Simulation summary

A-type lanthanum(III) oxide, complex formed by the O self-interstitial and La-site Zr (O_i–Zr_La), charge -1, C3 but nearly C3v symmetry by r²SCAN -> bond length O-Zr (at the defect) 1.930 Å, net spin moment 0 μB
hydroxylated α-cristobalite SiO2(101) (single silanols, 4.9 OH/nm²), O atom (in C6H20HfN3O3Zr; bonded to Zr and Hf) of the adsorbed product of the step Zr-O-H* + Hf(NMe2)4 → Zr-O-Hf(NMe2)3* + HNMe2 (earlier: ZrCl4 binds at O-H and loses Cl as HCl, then H2O replaces the grafted group's Cl with OH, releasing HCl (three times)), coverage 0.61 × 10¹⁴ cm⁻² by r2SCAN+rVV10 (remark: the product may have lower forms) -> bond length O-Zr 1.92 Å, bond length O-Hf 2.02 Å, height above the adsorbate-free surface's top heavy atom 1.9 Å